Calculated properties

Task: estimate the r2SCAN result for the (10-10) surface of TiNi (space group P-3).
Answer: r²SCAN adsorption energy of H -0.78 eV, r²SCAN adsorption energy of S -3.062 eV and E_ads(H) − E_ads(S) (r2SCAN) 2.29 eV

Q: What does r2SCAN give for Li in an interstitial position in monoclinic GaSi3C3N (space group Pm)?
A: The change in cell volume induced by one extra lithium atom is 5.2 Å3 and the M_tot(host cell + one Li atom) − M_tot(host cell) is 0.00 Bohr magnetons.

Q: What does HSE06 give for orthorhombic BaRbPS4 (space group Pnma)?
A: The computed bandgap energy is 3.26 eV.

Q: What does r2SCAN give for cubic In3HgIr (space group Pm-3m)?
A: The G-modulus is 29 GPa and the E-modulus is 75 GPa.

Task: estimate the r2SCAN result for a (131)-oriented orthorhombic Ga3Zn2Tb2 surface (space group Cmcm).
Answer: WF 3.80 eV

Task: estimate the HSE06 result for cubic Cs2Ba2C3O9 (space group I213).
Answer: computed bandgap energy 6.42 eV

Q: What does r2SCAN give for Ne in an interstitial position in hexagonal Cr5N6 (space group P63/mcm)?
A: The binding energy of a single interstitial Ne atom is -3.19 eV, the change in cell volume induced by one extra neon atom is 7.5 Å3 and the M_tot(host cell + one Ne atom) − M_tot(host cell) is 0.00 Bohr magnetons.

Task: estimate the r2SCAN+rVV10 result for Cu8Si (space group I4/mmm).
Answer: calculated density 8.70 g/cc, ΔE vs. competing phases 15 meV atom⁻¹, cohesive energy per atom 4.24 eV atom⁻¹ and D(EF) 0.29 per eV per atom

Q: What does r2SCAN give for CaNi2Al (space group Pmma)?
A: The formation energy from the elements is -0.29 eV atom⁻¹.

Task: estimate the r2SCAN result for a (301)-oriented tetragonal Ir4Ru5 surface (space group I4/mmm) (remark: on (301), next to Ir and Ru).
Answer: ΔE‡_diss from N2(g) (r²SCAN) 0.85 eV, energy barrier for N2 dissociation from the molecularly adsorbed state (r²SCAN) 1.51 eV, r2SCAN saddle-point energy for N2 dissociation 0.85 eV and final-state energy for N2 dissociation onto adjacent sites (r2SCAN) -1.77 eV

Task: estimate the r2SCAN+rVV10 result for the neutral N vacancy in tetragonal Be2CaN2 (space group I4/mcm) (N-rich limit).
Answer: formation energy E_f 5.45 eV

Q: What does r2SCAN give for Sr2(O2)F2 (space group C2/m)?
A: The formation energy from the elements is -3.15 eV atom⁻¹.

Q: What does r2SCAN give for SrAg9Ga2 (space group I41/amd)?
A: The bulk modulus K is 81 GPa.

Task: estimate the r2SCAN result for the (0001) surface of Sr3MnN3 (space group P63/m).
Answer: WF 2.83 eV

Q: What does r2SCAN give for monoclinic AlLa5Si2O13 (space group Pm)?
A: The total magnetic moment per atom is 0.00 μ_B/atom.

Q: What does r2SCAN give for tetragonal ZnZrGe2 (space group P4/nmm)?
A: The total magnetic moment per atom is 0.00 μ_B/atom.

Experiment gives FeP (Pnma) a density of 6.07 g/cm³ (MnP type, 298 K).
Q: What does r2SCAN give for MnP-type FeP (space group Pnma)?
A: The calculated density is 6.36 g/cc, the cohesive energy per atom is 4.47 eV atom⁻¹ and the D(EF) is 0.10 per eV per atom.

Task: estimate the RPBE result for monoclinic Sn6In5 (space group C2/m) (face: (0 1 0)) (remark: on (010)).
Answer: DFT-RPBE potential of zero charge (pzc) -1.03 V and areal double-layer capacitance Cdl from DFT-RPBE 21.0 μF/cm²

Task: estimate the r2SCAN result for a (110)-oriented α-ZrSb2 surface.
Answer: WF 4.55 eV

Measurements on SrSiO3 (C2/c) find a formation enthalpy of -1633.9 kJ/mol (298 K).
Task: estimate the r2SCAN+rVV10 result for delta′-SrSiO3 (space group P21/c).
Answer: formation energy from the elements -3.30 eV atom⁻¹

Task: estimate the G0W0 with spin-orbit coupling result for orthorhombic ZnMg2O3 (space group Cmc21).
Answer: computed bandgap energy 5.35 eV

Q: What does r2SCANh give for trigonal MoSc17Cu18O36 (space group P-3m1) (remark: the magnetic order is undecided)?
A: The total magnetic moment per atom is 0.04 μ_B/atom.

Q: What does r2SCAN give for orthorhombic Mn2TaB4 (space group Immm)?
A: The maximum magnetic moment on an individual atom is 2.35 Bohr magnetons, the μ0M is 0.88 T, the unsigned degree of spin polarisation at EF is 20 % and the E(lowest non-FM order) − E(FM) is 61 meV per magnetic atom.

Q: What does r2SCAN give for a (100)-oriented cubic TiCa6O8 surface (space group Fm-3m)?
A: The surface formation energy is 0.74 J m⁻².